{"formula": "IrCu2Al4", "sg": "Cmmm", "case": "at 6 GPa", "xc": "HSE06 hybrid DFT", "computed VBM–CBM gap [eV]": 0.00}
{"formula": "CaSr5O6", "sg": "C2/m, No. 12", "case": "-3% biaxial strain in the (010) plane", "xc": "DFT (PBEsol)", "computed VBM–CBM gap [eV]": 3.00}
{"formula": "Fe5Ge2", "sg": "Ibam", "case": "+2% biaxial strain in the (001) plane", "xc": "EV93", "computed VBM–CBM gap [eV]": 0.00}
{"formula": "CoRu7", "sg": "Fm-3m, No. 225", "case": "+1.6% biaxial strain in the (001) plane", "xc": "DFT (PBEsol)", "computed VBM–CBM gap [eV]": 0.00}
{"formula": "FePt4Ni4", "sg": "I4/mmm", "case": "-1.6% uniaxial strain along [100]", "xc": "PBEsol+DMFT", "computed VBM–CBM gap [eV]": 0.00}
{"formula": "ilmenite-type VCuO3", "sg": "R-3, No. 148", "case": "+4.5% uniaxial strain along [0001], other dimensions held", "xc": "r²SCANh", "computed VBM–CBM gap [eV]": 1.30}
{"formula": "Rh6NbTa", "sg": "P4/mmm, No. 123", "xc": "r2SCAN meta-GGA", "computed VBM–CBM gap [eV]": 0.00}
{"formula": "VCsS2O8", "sg": "C2/m, No. 12", "xc": "HSE06 hybrid DFT", "computed VBM–CBM gap [eV]": 2.79}
{"formula": "Sn3Sr4Si", "sg": "Pmm2, No. 25", "case": "+3% uniaxial strain along [001]", "xc": "TM", "computed VBM–CBM gap [eV]": 0.00}
{"formula": "C14H14N4O4", "sg": "P-1, No. 2", "xc": "DFT-LDA", "computed VBM–CBM gap [eV]": 1.47}
{"formula": "MnCu4Hg5", "sg": "P4/mmm", "xc": "MS2", "computed VBM–CBM gap [eV]": 0.00}
{"formula": "AlCuLuBaO5", "sg": "P4mm, No. 99", "case": "on the lattice of BaLuCuFeO5", "xc": "r2SCAN meta-GGA", "computed VBM–CBM gap [eV]": 0.00}
{"formula": "RuSr2BaSb2O6", "sg": "P3m1, No. 156", "case": "+1% biaxial strain in the (0001) plane", "xc": "DFT (PBEsol)", "computed VBM–CBM gap [eV]": 0.00}
{"formula": "HfV2SnS8", "sg": "P2/m", "case": "no spin", "xc": "SCAN+rVV10", "computed VBM–CBM gap [eV]": 0.00}
{"formula": "PbPdHf", "sg": "F-43m, No. 216", "xc": "GW (G0W0 from LDA)", "computed VBM–CBM gap [eV]": 0.45}
{"formula": "Ti2Sr2As2OF2", "sg": "I4/mmm, No. 139", "case": "on the lattice of Sr2Ti2Sb2OF2", "xc": "r2SCAN meta-GGA", "computed VBM–CBM gap [eV]": 0.00}